Simulation summary

KCl$_{9}$ [Cmmm, no. 65]; r2SCAN meta-GGA; V/N 37.1 Å3/atom
ZrBBi [P-3m1]; r²SCAN+rVV10; magnetization M 0.00 Bohr magnetons per atom
Li$_{4}$Ba$_{3}$As$_{4}$ [Immm, no. 71]; HSEsol; magnetization M 0.00 Bohr magnetons per atom
β-hafnium nitride chloride; r²SCAN+rVV10; ΔH$_{f}$ -2.21 eV atom⁻¹